[r2SCAN with HSE06 band edges] ZrO2 in Pca21, interstitial As (remark: a lower state may be missing; such peaks were too low in GaN): emission peak if radiative (electron capture at charge +2) = 1.75 eV